Simulation summary

r2SCAN predicts that Y2TaPt4Si3 [P-4m2] has a resistivity times mean free path along worst axis of 43.3 ×10⁻¹⁶ Ω m². r2SCAN+U predicts that BaFeIrO6 [P312] has a density of 5.95 g/cm³. r2SCAN predicts that nickel indium germanide (Ni2InGe) [P21/m, No. 11] has an absorption of a small sphere in water (400 to 700 nm) of 16 μm²/μm³ and an absorption of a small sphere in water (700 to 1350 nm) of 5.5 μm²/μm³. r2SCAN predicts that platinum gold fluoride (PtAuF6) [P-1, No. 2] has an elastic constant (C11) of 58.2 GPa, an elastic constant (C12) of 23.3 GPa, an elastic constant (C13) of 34.1 GPa, an elastic constant (C22) of 45.0 GPa, an elastic constant (C23) of 30.4 GPa and an elastic constant (C33) of 58.4 GPa.